First-principles data

We ran PBEsol on rhombohedral GaAl3N2As2 (R3m) and found that its density of states within about 0.4 eV of the Fermi level is 0.170 states/eV per atom.